Calculated properties

According to perturbation theory (r2SCAN), orthorhombic Nb$_2$Ni$_3$Se$_8$ (Pbam) has a high-frequency dielectric constant used as input to AMSET of 16.4.
According to r2SCAN, orthorhombic Ti$_2$SnO$_6$ (Pbcn) has a formation energy from the elements of -2.82 eV atom⁻¹.
According to r2SCAN+U, monoclinic Dy$_2$MnPtO$_6$ (P2$_1$/c) has a formation energy from the elements of -2.68 eV atom⁻¹.
According to r2SCAN+rVV10, the (210) surface of LiInGe2O6 (Pbca) has a surface formation energy of 1.07 J/m^2.